Simulation summary

Within HSE06 on r2SCAN+rVV10 geometries, Al–Sc co-doped polar o-phase Hf0.5Zr0.5O2 (Pca2_1) with Al on 3.12% and Sc on 3.12% of cation sites, compensated by vacancies on 1.56% of O sites (zero external stress, single Hf15Zr15AlScO63 SQS cell, concerted ferroelectric switching via tetragonal geometry) (remark: not checked against measurements) is found to have an energy barrier to polarisation reversal, ΔE_b of 47.5 meV per formula unit.
Within DFT (LDA), polar orthorhombic (Pca21) HfO2 with Y on 6.25% of the cation sites and W on 3.12% of the cation sites (stress-free cell, one SQS of composition Hf29Y2WO64, uniform +P to -P reversal, polar ↔ spacer layers) (remark: not checked against measurements; another path to the same state is lower) is found to have an energy barrier to polarisation reversal, ΔE_b of 125.3 meV per formula unit.